First-principles data

Task: estimate the DFT (PBEsol) result for tetragonal MgTiN₂ (I4₁/amd, No. 141) (same cell size and shape as MgTaN₂) (remark: without LO-TO splitting).
Answer: highest phonon wavenumber at q = 0 (without LO–TO splitting) 556 cm^-1